Computed values

When the reaction CH2C(O)O* + O* → CHC(O)O* + OH* on Ru(10-11) is calculated with RPBE//rev-vdW-DF2, the reaction barrier referenced to the separately adsorbed reactants is 1.45 eV.